DFT results

Compound	Space group	System	Method	Computed minimum vertical band gap [eV]
PbLaSbO6	P312, trigonal	at the lattice parameters of LaSnSbO6	DD-r²SCANH	5.215